Computed values

At the ωB97X-D3(BJ) level, the gas-phase reaction of WCl5 with HN(CH3)2 to form W(N(CH3)2)Cl4 by proton transfer and HCl elimination shows an activation entropy at 298 K and 1 bar (from separated reactants, doublet path) of -171.5 J/(mol K) and a zero-point contribution to the activation enthalpy (from separated reactants, doublet path) of -8.5 kJ/mol.
At the ωB97X-D3(BJ) level, the gas-phase reaction HfCl4 + Si(OOH)(OSiH3)3 → Hf(OOSi(OSiH3)3)Cl3 + HCl (second reactant: a molecular model of a hydroperoxide; surface modeled: silica) (remark: another of the model's groups binds in the highest saddle, which may lie too low) shows an activation entropy at 298 K and 1 bar (from separated reactants, singlet path) of -198.2 J/(mol K) and a zero-point contribution to the activation enthalpy (from separated reactants, singlet path) of -9.1 kJ/mol.
At the ωB97X-D3(BJ) level, the gas-phase oxidative addition Ir(hfac)(CO) + NH3 → IrH(hfac)(NH2)(CO) (hfac: hexafluoroacetylacetonate) shows an activation entropy at 298 K and 1 bar (from separated reactants, singlet path) of -159.0 J/(mol K) and a zero-point contribution to the activation enthalpy (from separated reactants, singlet path) of -2.1 kJ/mol.
According to ωB97X-D3(BJ), the homogeneous gas-phase protolytic reaction between Ir(CH2CHCH2)(CO)3 and HCl producing IrCl(CO)3 and CH3CHCH2 has an activation entropy at 298 K and 1 bar (from separated reactants, singlet path) of -139.6 J/(mol K) and a zero-point contribution to the activation enthalpy (from separated reactants, singlet path) of -2.1 kJ/mol.
According to ωB97X-D3(BJ), the gas-phase reaction MoOF4 + SiH(NH2)3 → MoH(OSi(NH2)3)F4 (second reactant: a molecular model of a hydride on nitride; surface modeled: silicon nitride) (remark: another of the model's groups binds in the highest saddle, which may lie too low) has an activation entropy at 298 K and 1 bar (from separated reactants, singlet path) of -199.4 J/(mol K) and a zero-point contribution to the activation enthalpy (from separated reactants, singlet path) of 12.6 kJ/mol.
According to ωB97X-D3(BJ), RhCl(CO) + H2 → RhH2Cl(CO) (gas phase, oxidative addition) has an activation entropy at 298 K and 1 bar (from separated reactants, triplet path) of -91.5 J/(mol K) and a zero-point contribution to the activation enthalpy (from separated reactants, triplet path) of 5.0 kJ/mol.
At the ωB97X-D3(BJ) level, the gas-phase reaction of RhCl(CO)2 with CH3CH(CH3)OH to form Rh(CH3CH(CH3)O)(CO)2 by proton transfer and HCl elimination shows an activation entropy at 298 K and 1 bar (from separated reactants, singlet path) of -192.5 J/(mol K) and a zero-point contribution to the activation enthalpy (from separated reactants, singlet path) of -10.4 kJ/mol.
According to ωB97X-D3(BJ), the gas-phase addition reaction of MoO2F2 with BCl3 giving MoO(BCl2O)ClF2 has an activation entropy at 298 K and 1 bar (from separated reactants, singlet path) of -161.4 J/(mol K) and a zero-point contribution to the activation enthalpy (from separated reactants, singlet path) of 1.3 kJ/mol.
At the ωB97X-D3(BJ) level, oxygen atom transfer between MoO2I2 and CO to give MoOI2 and CO2 in the gas phase shows an activation entropy at 298 K and 1 bar (from separated reactants, singlet path) of -150.9 J/(mol K) and a zero-point contribution to the activation enthalpy (from separated reactants, singlet path) of 5.6 kJ/mol.
According to ωB97X-D3(BJ), the gas-phase reaction HfCpCl3 + Si(OH)(OSiH3)3 → HfCp(OH)Cl2 + SiCl(OSiH3)3 (second reactant: a molecular model of a lone silanol; surface modeled: silica) (remark: another of the model's groups binds in the highest saddle, which may lie too low) has an activation entropy at 298 K and 1 bar (from separated reactants, singlet path) of -270.4 J/(mol K) and a zero-point contribution to the activation enthalpy (from separated reactants, singlet path) of 8.6 kJ/mol.
According to ωB97X-D3(BJ), the gas-phase reaction RuCp2 + Si(OH)(NH2)3 → Ru(OSi(NH2)3)Cp + CpH (second reactant: a molecular model of a silanol on nitride; surface modeled: silicon nitride) (remark: another of the model's groups binds in the highest saddle, which may lie too low) has an activation entropy at 298 K and 1 bar (from separated reactants, singlet path) of -179.4 J/(mol K) and a zero-point contribution to the activation enthalpy (from separated reactants, singlet path) of -8.9 kJ/mol.
At the ωB97X-D3(BJ) level, the gas-phase reaction RuO4 + B(OH)(OSiH3)2 → RuO3(OB(OSiH3)2)(OH) (second reactant: a molecular model of boron's hydroxyl; surface modeled: silica) shows an activation entropy at 298 K and 1 bar (from separated reactants, singlet path) of -153.4 J/(mol K) and a zero-point contribution to the activation enthalpy (from separated reactants, singlet path) of -8.7 kJ/mol.
According to ωB97X-D3(BJ) (ωB97X-V for some structures), the gas-phase reaction MoOCl4 + SiH(OSiH3)3 → MoO(Si(OSiH3)3)Cl3 + HCl (second reactant: a molecular model of a hydride; surface modeled: silica) has an activation entropy at 298 K and 1 bar (from separated reactants, singlet path) of -176.2 J/(mol K) and a zero-point contribution to the activation enthalpy (from separated reactants, singlet path) of -6.0 kJ/mol.
According to ωB97X-D3(BJ) (ωB97X-V for some structures), NiCl2 + NH3 → NiH(NH2)Cl2 (gas phase, oxidative addition) has an activation entropy at 298 K and 1 bar (from separated reactants, singlet path) of -143.6 J/(mol K) and a zero-point contribution to the activation enthalpy (from separated reactants, singlet path) of -3.5 kJ/mol.
According to ωB97X-D3(BJ), the gas-phase reaction HfCpCl3 + SiH(NH2)3 → HfHCl3 + Si(NH2)3(cyclo[CHCHCHCHCH]) (second reactant: a molecular model of a hydride on nitride; surface modeled: silicon nitride) (remark: another of the model's groups binds in the highest saddle, which may lie too low) has an activation entropy at 298 K and 1 bar (from separated reactants, singlet path) of -218.6 J/(mol K) and a zero-point contribution to the activation enthalpy (from separated reactants, singlet path) of 7.4 kJ/mol.
At the ωB97X-D3(BJ) level, the gas-phase reaction Hf(CH3)2Cp2 + cyclo[NHSiH2NHSiH2] → Hf(NHSiH2NHSiH2CH3)(CH3)Cp2 (second reactant: a molecular model of a silazane ring of two Si; surface modeled: silicon nitride) (remark: a structure keeps a stray imaginary mode) shows an activation entropy at 298 K and 1 bar (from separated reactants, singlet path) of -219.3 J/(mol K) and a zero-point contribution to the activation enthalpy (from separated reactants, singlet path) of 17.1 kJ/mol.
At the ωB97X-D3(BJ) level, the ligand-exchange pathway from Ga(C2H5)3 + SiH2Cl2 to Ga(C2H5)2Cl + SiH2ClCH2CH3 in the gas phase shows an activation entropy at 298 K and 1 bar (from separated reactants, singlet path) of -199.1 J/(mol K) and a zero-point contribution to the activation enthalpy (from separated reactants, singlet path) of 9.0 kJ/mol.
At the ωB97X-D3(BJ) level, the gas-phase reaction Si(OCH3)3(CH2CH2CH3) + HOSiH2OSiH2OH → Si(OCH3)2(CH2CH2CH3)(OSiH2OSiH2OH) + CH3OH (path: proton relay through the neighboring OH; second reactant: a molecular model of a pair of neighbouring silanols; surface modeled: silica) shows an activation entropy at 298 K and 1 bar (from separated reactants, singlet path) of -260.9 J/(mol K) and a zero-point contribution to the activation enthalpy (from separated reactants, singlet path) of 0.0 kJ/mol.
At the ωB97X-D3(BJ) level, the gas-phase protolysis Ir(C2H4)2Cp + CH3OH → Ir(C2H4)2(CH3O) + CpH shows an activation entropy at 298 K and 1 bar (from separated reactants, singlet path) of -184.2 J/(mol K) and a zero-point contribution to the activation enthalpy (from separated reactants, singlet path) of -4.7 kJ/mol.
According to ωB97X-D3(BJ), SiBr4 + SiH3 → SiBr3 + SiH3Br (abstraction, gas phase) has an activation entropy at 298 K and 1 bar (from separated reactants, doublet path) of -128.1 J/(mol K) and a zero-point contribution to the activation enthalpy (from separated reactants, doublet path) of 3.9 kJ/mol.
According to ωB97X-D3(BJ), the gas-phase ligand exchange MoH2Cp2 + SiH3N(CH3)2 → MoH(N(CH3)2)Cp2 + SiH4 has an activation entropy at 298 K and 1 bar (from separated reactants, singlet path) of -202.0 J/(mol K) and a zero-point contribution to the activation enthalpy (from separated reactants, singlet path) of 1.4 kJ/mol.
At the ωB97X-D3(BJ) level, the gas-phase abstraction Ru(PhEt)(chd) + CH3 → Ru(cyclo[C(CH2CH2)CHCHCHCHCH])(chd) + CH4 (PhEt: ethylbenzene, chd: 1,3-cyclohexadiene) shows an activation entropy at 298 K and 1 bar (from separated reactants, doublet path) of -134.1 J/(mol K) and a zero-point contribution to the activation enthalpy (from separated reactants, doublet path) of -3.9 kJ/mol.
At the ωB97X-D3(BJ) level, the oxidative addition (OA) of gaseous CH4 to gaseous Ir(acac)(CO)2 giving gaseous IrH(acac)(CH3)(CO)2 (acac: acetylacetonate) shows an activation entropy at 298 K and 1 bar (from separated reactants, singlet path) of -117.8 J/(mol K) and a zero-point contribution to the activation enthalpy (from separated reactants, singlet path) of -5.1 kJ/mol.
At the ωB97X-D3(BJ) level, PtCl2(CO)2 + HCl → PtHCl3(CO)2 (gas phase, oxidative addition) shows an activation entropy at 298 K and 1 bar (from separated reactants, singlet path) of -132.2 J/(mol K) and a zero-point contribution to the activation enthalpy (from separated reactants, singlet path) of -1.3 kJ/mol.
According to ωB97X-D3(BJ), the gas-phase abstraction Zn(C2H5)2 + H → Zn(CH3CH)(C2H5) + H2 has an activation entropy at 298 K and 1 bar (from separated reactants, doublet path) of -89.5 J/(mol K) and a zero-point contribution to the activation enthalpy (from separated reactants, doublet path) of -6.1 kJ/mol.
According to ωB97X-D3(BJ), the gas-phase reaction MoOCl4 + cyclo[OSiH2OSiH2OSiH2] → MoO(OSiH2OSiH2OSiH2Cl)Cl3 (second reactant: a molecular model of a siloxane ring of three Si; surface modeled: silica) has an activation entropy at 298 K and 1 bar (from separated reactants, singlet path) of -180.9 J/(mol K) and a zero-point contribution to the activation enthalpy (from separated reactants, singlet path) of 3.2 kJ/mol.
At the ωB97X-D3(BJ) level, the gas-phase addition reaction of WO2Cl2 with H2 giving W(OH)2Cl2 shows an activation entropy at 298 K and 1 bar (from separated reactants, singlet path) of -126.8 J/(mol K) and a zero-point contribution to the activation enthalpy (from separated reactants, singlet path) of 7.4 kJ/mol.
At the ωB97X-D3(BJ) (ωB97X-V for some structures) level, the gas-phase reaction MoOCl4 + cyclo[CH2SiH2CH2SiH2] → MoO(CH2SiH2CH2SiH2Cl)Cl3 (second reactant: a molecular model of a carbosilane ring of two Si; surface modeled: a low-k organosilicate) shows an activation entropy at 298 K and 1 bar (from separated reactants, singlet path) of -175.0 J/(mol K) and a zero-point contribution to the activation enthalpy (from separated reactants, singlet path) of 3.5 kJ/mol.
At the ωB97X-D3(BJ) level, the gas-phase abstraction Ir(EtCp)(chd) + CH3 → Ir(cyclo[C(CH2CH2)CHCHCHCH])(chd) + CH4 (chd: 1,3-cyclohexadiene) shows an activation entropy at 298 K and 1 bar (from separated reactants, doublet path) of -140.8 J/(mol K) and a zero-point contribution to the activation enthalpy (from separated reactants, doublet path) of -3.0 kJ/mol.
At the ωB97X-D3(BJ) level, the reaction of ScCl3 with SiH4 to form Sc(SiH3)Cl2 and HCl in the gas phase shows an activation entropy at 298 K and 1 bar (from separated reactants, singlet path) of -120.2 J/(mol K) and a zero-point contribution to the activation enthalpy (from separated reactants, singlet path) of -3.1 kJ/mol.
According to ωB97X-D3(BJ), the gas-phase ligand exchange TaF5 + SiH(CH3)3 → TaHF4 + SiF(CH3)3 has an activation entropy at 298 K and 1 bar (from separated reactants, singlet path) of -164.2 J/(mol K) and a zero-point contribution to the activation enthalpy (from separated reactants, singlet path) of 4.3 kJ/mol.
At the ωB97X-D3(BJ) level, the gas-phase addition CrO2Cl2 + NH3 → CrO(NH2)(OH)Cl2 shows an activation entropy at 298 K and 1 bar (from separated reactants, singlet path) of -148.5 J/(mol K) and a zero-point contribution to the activation enthalpy (from separated reactants, singlet path) of -1.6 kJ/mol.